## Sr₂AlWO₆ [#225], neutral O vacancy (V_O)
r2SCAN results
net moment change per monovacancy (ΔM_vac): 2 μ_B

## ZrAl₂Ge [#139]
r2SCAN results
particle elongation (Gibbs–Wulff construction): 1.05
flatness of the crystal's equilibrium form: 1
weighted surface energy γ̄ (Wulff shape): 1.15 J/m2
formation energy of a 5 nm nanoparticle: -0.311 eV/atom
sphericity of the Wulff shape: 0.92

## ε-InSe [#187], neutral In vacancy (V_In), In-rich
r2SCAN+rVV10 results
formation enthalpy: 2.57 eV

## Sc₈Sb₄S₃ [#166]
r2SCAN results
total magnetic moment per atom: 0.00 μB/atom

## Sc₂BiTe [#57]
PBEsol results
formation energy per atom: -1.00 eV/atom

## rhombohedral Sb₂Se₃ [#166]
rev-vdW-DF2 results
formation energy per atom: -0.26 eV/atom
experimental value: Sb2Se3 (Pnma): formation enthalpy = -128.7 kJ/mol (298.15 K, weighted average of two determinations, calorimetry)

## Hf₆Co₁₆Si₇ [#225]
r2SCAN results
total magnetic moment per atom: 0.00 μB/atom

## MgPd₆Cu₂ [#136]
r2SCAN results
total magnetic moment per atom: 0.00 μB/atom

## Ba₁₂Ga₃O₄(100) slab [#204]
r2SCAN+rVV10 results
surface energy γ: 0.55 J/m2

## TaSe3 [P21/m], (10-1) surface
r2SCAN+D4 results
WF: 5.19 eV

## Hf₂Ni₆Pt(112̄) slab [#12], no spin
r2SCAN results
surface energy γ: 2.39 J/m2

## Zr₆O₁₁ [#25]
r2SCAN results
r2SCAN high-frequency relative permittivity: 6.63

## B2 DyCd
r2SCAN results
remark: 4f moments left out
total magnetic moment per atom: 0.00 μB/atom

## anti-CdI2-type Ti₂O(011̄2) slab
PBEsol results
surface energy γ: 2.02 J/m2

## Sc₂O₂Te [#139]
r2SCAN results
bulk modulus: 98 GPa

## Zr₁₅ReO₃₂ [#1]
a learned potential, harmonic, on a structure that the potential relaxed and DFT didn't results
frequency of the softest zone-centre optic mode with a machine-learning interatomic potential (negative when imaginary): 100 cm-1
highest Γ-point phonon frequency without LO-TO splitting (machine-learning potential): 794 cm-1
minimum phonon frequency over cell-doubling q-points with a machine-learned interatomic potential (negative values denote imaginary frequencies): 78 cm-1
most negative phonon frequency (MLIP, 0 if no imaginary modes): 0 cm-1
maximum phonon frequency (machine-learning potential): 815 cm-1
MLIP-predicted mean phonon wavenumber: 385 cm-1

## SrAg₂SiS₄ [#23]
r2SCAN results
V/N: 22.0 Å³/atom

## MgBe₂P₂ [#164]
the study of doping limits (r2SCAN+rVV10, against HSE06's band edges) results
n-type doping limit below the conduction band minimum: -0.02 eV
p-type doping limit above the VBM: -0.61 eV
lower of the n-type and p-type doping limits: -0.61 eV

## Hf₃AlN(001) slab [#63]
r2SCAN results
surface energy γ: 2.13 J/m2

## NiRhGe2 [P21/m]
r2SCAN results
F adsorption energy (r2SCAN): -0.845 eV

## SrMg₁₆Al₁₂ [#217]
r2SCAN results
bulk modulus: 53 GPa

## Zr₁₀Ga₃Bi₃ [#189]
r2SCAN results
total magnetic moment per atom: 0.00 μB/atom

## BiIn₂Te₃ [#71], Cl in an interstitial position (Clᵢ)
r2SCAN+rVV10 results
remark: with the framework broken
Eb of one added Cl atom: -0.02 eV

## Hg₅Te₄S [#156]
r2SCAN+rVV10 results
total magnetic moment per atom: 0.00 μB/atom